Computed values

NaLiAl2O4 (space group Pc) (+1% biaxial strain in the (100) plane) was studied in MACE-MPA-0 (machine-learned potential), where its cell volume per atom equals 12.0 Å³/atom.
Within DFT (r2SCAN), TaGe2 (space group P6_222) (uniaxially strained by -1.5% along [0001]) is found to have an electronic DOS in a window of about ±0.2 eV centered on the Fermi energy of 0.345 states/eV per atom.
CuPt-ordered InGaAs2 was studied in PET-OMat-S (machine-learned potential), where its cell volume per atom equals 26.8 Å³/atom.
Within HSE06@PBE, CdCO3 (space group Pnma) (using the SrCO3 cell parameters) is found to have a theoretical Eg of 4.26 eV.
In5P2As3 (space group R3m) was studied in PET-OMat-S (machine-learned potential) (remark: without LO-TO splitting), where its highest-frequency Γ mode without LO–TO splitting equals 302 cm⁻¹.
Within SCC-DFTB (tight binding), bcc Ag is found to have an electronic DOS in a window of about ±0.2 eV centered on the Fermi energy of 0.349 states/eV per atom, a mean Fermi velocity ⟨vF⟩ of 11.52 10⁵ m/s and a structural energy difference ΔE relative to the fcc phase of 5.57 meV atom⁻¹.
Within DFT-PBEsol, Sn2Cd4Se3Te3 (space group Cm) (on the lattice of Sn2Ge4Se3Te3) is found to have an electronic DOS in a window of about ±0.4 eV centered on the Fermi energy of 0.178 states/eV per atom.
YNbO4 (space group P-4m2) was studied in DFT (LDA), where its formation energy from the elements equals -3.42 eV/atom.